DFT results

NbIr$_{2}$Al in P4/mmm
functional: DFT (PBEsol)
ΔH$_{f}$: -0.81 eV per atom